Computed values

* β-Si3N4 (P63/m), interstitial H next to interstitial O, net spin 1 μB at charge 0 and 0 μB at charge -1, in a metastable form at charge -1: DFT-r2SCAN (remark: one charge is never the lowest (negative U); such barriers missed their lab check, and real ones can be far lower) classical activation energy for electron capture at charge 0, from the CC diagram 2.11 eV
* ZnInGaO4 (R3m, rhombohedral), niobium substitutional on indium (Nb_In), ordered structure, +2 charge state: DFT-HSE06 (remark: its small supercell probably lowers the symmetry) on-site force constant of Nb along the softest direction 15.5 eV/Å², on-site IFC of Nb (intermediate axis) 26.5 eV/Å², Nb self-force constant along the stiffest principal axis 26.5 eV/Å²
* a-InGaZnO (In:Ga:Zn = 2:1:2), O atom (bonded to 2 In and 2 Zn; 3.19 Å from the defect) at an O vacancy holding one H (charge +1; as H on metal; the missing O was bonded to 2 In and 2 Zn; nearest metals In at 2.1 Å, In at 2.3 Å, Zn at 2.5 Å, Zn at 3.1 Å and In at 3.7 Å): LAK on r²SCAN geometries (remark: such values missed their lab check; a learned potential made the glass) ¹⁷O QCC (C_Q) 2.09 MHz
* Cu in place of one Ni atom 0.7 Å below the Ni-terminated δ-Ni2Si(100) surface, axes b < a < c: BEEF-vdW on rescaled rev-vdW-DF2 geometries (remark: the same calculation in rev-vdW-DF2 missed its lab check on pure metals; the clean slab may be magnetic) substitution energy ΔE_sub (Cu source: solid Cu, Ni sink: bulk ferromagnetic Ni) 0.42 eV
* gaseous NbI2, name: niobium diiodide: ωB97M-V without VV10//ωB97X-D3(BJ) μ 0.53 D
* bcc Mo(110) / 7.1 Cl atoms per nm² / bcc W(110) junction, bottom layer first, strain at most 0.3%, close-packed rows parallel: LAK + Landauer transport (remark: the same calculation in r2SCAN missed its lab check on sharp joins of pure metals; an idealized interface; a lower structure may exist) AR 2.19 fΩ m², mean probability of electron backscattering into the lower Mo for incidence from that side 73.2 %, 1 − T̄ for electrons incident from the upper W (T̄ = mean transmission probability) 57.4 %, area-normalized Landauer conductance 0.2982 ×10¹⁵ S/m²
* gaseous GeCl3(OtBu)⁺, doublet, cation of: (tert-butoxy)trichlorogermane: ωB97X-D3(BJ) (remark: the ion is at best metastable) net spin population on the t-butoxy moiety from Hirshfeld partitioning 0.97
* 180° domain wall on the (10-10) plane in wurtzite Al0.667Mg0.167Hf0.167N, zigzag inversion domain wall IDB*, one random distribution of the alloying elements, 216 sites in the model: r²SCAN on r²SCAN+rVV10 geometries (remark: not checked against measurements) domain-wall energy 172 mJ/m², average activation energy per unit wall area for moving a flat domain wall by one step 314 mJ/m²
* 4H-SiC, lead substitutional on silicon (Pb_Si), 4H polytype, Si(h) site, q = 0, defect concentration 1×10²⁰ cm⁻³: PBEsol (partly with r²SCAN force constants) + T-matrix and Boltzmann transport (remark: the same calculation in r2SCAN missed its lab check; from a small supercell, whose images affect the defect strongly) mean phonon-defect scattering rate at 2 THz (force-constant perturbation only) 0.038 ns⁻¹, mean phonon-defect scattering rate at 3 THz (force-constant perturbation only) 0.25 ns⁻¹, mean phonon-defect scattering rate at 4 THz (force-constant perturbation only) 1.1 ns⁻¹, mean phonon-defect scattering rate at 6 THz (force-constant perturbation only) 17 ns⁻¹, mean phonon-defect scattering rate at 8 THz (force-constant perturbation only) 88 ns⁻¹, mean phonon-defect scattering rate at 12 THz (force-constant perturbation only) 27 ns⁻¹
* gas-phase reaction Si(OCH3)3(CH2CH2CH3) + SiH3NHSiH3 → Si(OCH3)2(N(SiH3)2)(CH2CH2CH3) + CH3OH, second reactant: a molecular model of an imide bridge; surface modeled: silicon nitride: ωB97M-V//ωB97X-D3(BJ) (remark: not checked against measurements) enthalpy of activation at 298 K (singlet pathway, from separated reactants) 124.0 kJ/mol
* α-In2Se3-type monolayer of Ga2Se3 in its polar form, the polar form is taken with its fourfold metal below and sixfold above, in an applied vertical field D/ε0, positive upward, atoms held fixed: HSE06 on r²SCAN+rVV10 geometries (remark: not checked against measurements) calculated band gap Eg under a -2 V/nm external electric field 1.926 eV, calculated band gap Eg under a 0 V/nm external electric field 1.862 eV, calculated band gap Eg under a 2 V/nm external electric field 1.794 eV
* TiN (Fm-3m), Ar trapped at a vacancy of Ti, Ar next to 6 N and 12 Ti, including the vacancy's formation, Ar taken from Ar gas, removed Ti referred to the pure element: r²SCAN+rVV10 on rescaled r²SCAN geometries (remark: not checked against measurements) heat of solution without zero-point correction 11.22 eV, impurity solution energy after r2SCAN zero-point correction 11.28 eV
* tetragonal P42/nmc phase of Hf0.5Zr0.5O2 with La (6.25% of cation sites) and Ce (3.12% of cation sites), charge-balanced by vacancies on 1.56% of the O sublattice, relaxed lattice parameters and positions (zero stress), one Zr15Hf14La2CeO63 SQS, no configurational averaging: DFT-PBEsol (remark: not checked against measurements) shortest axis of the pseudocubic unit cell 5.108 Å, second-longest pseudocubic lattice parameter 5.120 Å, longest pseudocubic lattice parameter 5.176 Å
* isolated Mo adatom on Cu(111) whose top layer contains Ti at a fraction of 1/4: transition-state theory on PBEsol with r²SCAN+rVV10's prefactor (remark: not checked against measurements; the added element's arrangement is assumed) hopping rate per path in the easiest direction at 25 °C 9.7e+06 s⁻¹, hopping rate per path in the easiest direction at 100 °C 1.4e+08 s⁻¹, hopping rate per path in the easiest direction at 250 °C 2.9e+09 s⁻¹, hopping rate per path in the easiest direction at 400 °C 1.6e+10 s⁻¹
* MoPt2 (Immm, orthorhombic): LAK (remark: not checked against measurements; the lattice has imaginary phonons at 295 K in one or more functionals) AFS (sum of spin-up and spin-down) 36.2 Å⁻², vF (Fermi-surface average) 6.45 ×10⁵ m/s, N(EF) 0.591 states/(eV atom)
* CH3N(C)CH2CN(CH2)CH3 on Ni(111): r²SCAN+rVV10//rev-vdW-DF2 (remark: the same calculation in rev-vdW-DF2 missed its lab check) formation energy (gas-phase references: CH4, NH3, H2) 7.26 eV
* dimethylaluminum chloride, Me2AlCl, on Si(111) with a single F atop each top-layer Si, 0.87 intact molecules per nm²: RPA@PBEsol//r²SCAN+rVV10 (remark: not checked against measurements; an idealized termination; counts from the monomer, though the vapour can be largely dimers; at best metastable, as a reacted form is lower in r2SCAN+rVV10) binding energy to the surface (negative if bound) -0.28 eV
* abstraction reaction TaCl5 + CH3 → TaCl4 + CH3Cl in the gas phase: CCSD(T)//ωB97X-D3(BJ) (remark: the same calculation in ωB97M-V missed its lab check on activation energies; strong spin-orbit coupling is left out; its basis overbinds saddles with such heavy atoms, so the barrier is probably too low) doublet TS enthalpy relative to isolated reactants (T = 298 K) 46.0 kJ/mol
* gas-phase dissociation MoCl(NMe2) → MoCl + NMe2: CCSD(T)//ωB97X-D3(BJ) (remark: not checked against measurements) BDE at 0 K 3.16 eV
* Sn substituting for one Ni atom at a depth of 0.5 Å in Ni/Si-terminated NiSi(111), c > a > b cell setting: rev-vdW-DF2 (remark: this method missed its lab check on pure metals; a host atom moved far off its site; reference state: metastable, as a structure with a displaced host atom lies over 1 eV lower) energy of the impurity at this site relative to the same kind of site 4.0 Å deep (negative means more stable here) -3.16 eV
* wurtzite AlN in which Si replaces 2.08% of the cations and C replaces 2.08% of the anions, relaxed lattice parameters and positions (zero stress), one Al47SiCN47 SQS, no configurational averaging: r²SCAN+rVV10 (remark: this method missed its lab check) basal-plane high-frequency permittivity ε∞,11, 3 ∥ c 4.24, ε∞,∥ 4.43
* bare NiAl (110) substrate, C atom (bonded to 3 H and N; one of 3 alike) of intact adsorbed NMe3, surface coverage 1.08 nm⁻²: r²SCAN+rVV10 d_min(C–H) 1.09 Å, max. C-H bond distance 1.10 Å, C-N bond distance 1.48 Å, height along the surface normal, measured from the adsorbate-free slab's topmost heavy atom 3.0 Å
* gaseous GaMe(vinyl), name: methyl(vinyl)gallium: binary-encounter-Bethe (BEB) theory on Hartree-Fock orbitals with an ωB97M-V threshold (remark: not checked against measurements) Maxwellian electron-impact ionization rate coefficient at Te = 2 eV 7.2e-16 m³/s, Maxwellian electron-impact ionization rate coefficient at Te = 3 eV 4e-15 m³/s, Maxwellian electron-impact ionization rate coefficient at Te = 5 eV 2e-14 m³/s, Maxwellian electron-impact ionization rate coefficient at Te = 10 eV 8.8e-14 m³/s
* a-SiO2 (4.1 OH/nm²), reaction O-[C3H9Si]* + Hf(MeCp)2Me(OMe) → O-Hf(MeCp)2(OMe)* + [C3H9Si]Me (Hf(MeCp)2Me(OMe) = methoxo(methyl)bis(methylcyclopentadienyl)hafnium) at a full inhibitor layer of (dimethylamino)trimethylsilane (bound by SiMe3(NMe2) + H* → SiC3H9* + C2H7N; 2.8 per nm²), less one molecule per cell,, at a gas pressure of 10 Pa, in a 1.45 nm² simulation cell: transition-state theory on HSE06-D3(BJ)//r²SCAN+rVV10 (remark: not checked against measurements; a spectator ligand has slipped on or left its metal; an unconfirmed saddle; one patch of a glass that a learned potential made; the separated products may be too high; the slab has a lower form; with estimated vibrations) log10 of the net rate per site in s⁻¹ at 150 °C, for this reaction in the absence of competing ones -21.0, log10 of the net rate per site in s⁻¹ at 250 °C, for this reaction in the absence of competing ones -17.8, log10 of the net rate per site in s⁻¹ at 350 °C, for this reaction in the absence of competing ones -15.6